| compound | symmetry | system | functional | remark | activation energy of diffusion at a fixed vacancy concentration [eV] |
|---|---|---|---|---|---|
| MoP | P-6m2 | Ag migration by the vacancy mechanism, on Mo's site, paired with a vacancy of Mo | optB86b-vdW on r2SCAN geometries | the same calculation in r2SCAN missed its lab check; a structure wasn't relaxed in its final electronic state | 3.68 |
| molybdenum monocarbide | No. 187 | Be diffusion via vacancies, substitutional on the Mo site, paired with V_Mo | optB86b-vdW on r2SCAN geometries | the same calculation in r2SCAN missed its lab check | 2.15 |
| titanium silicon carbide | No. 194 | Zr diffusion via vacancies, substitutional on the Si site, paired with V_Si | optB86b-vdW on r2SCAN geometries | the same calculation in r2SCAN missed its lab check | 1.07 |
| titanium nitride | No. 225 | Ga diffusion via vacancies, substitutional on the N site, paired with V_N | PBEsol on r2SCAN geometries | the same calculation in r2SCAN missed its lab check | 2.77 |
| Mo3Al | No. 223 | Ta diffusion via vacancies, substitutional on the Mo site, paired with V_Mo | optB86b-vdW on r2SCAN geometries | the same calculation in r2SCAN missed its lab check; an upper bound | 3.39 |
| iridium monosilicide | No. 62 | Sn diffusion via vacancies, Si-substitutional, in a pair with V_Si, axes chosen so that c > a > b | optB86b-vdW on r2SCAN geometries | the same calculation in r2SCAN missed its lab check; an upper bound | 1.05 |
| V2AlC | P63/mmc | Be migration by the vacancy mechanism, on Al's site, paired with a vacancy of Al | r2SCAN | this method missed its lab check | 0.95 |
| titanium disilicide | No. 63 | Pd diffusion via vacancies, replacing titanium, paired with a titanium vacancy, with a < c < b | RPBE on r2SCAN geometries | the same calculation in r2SCAN missed its lab check | 3.63 |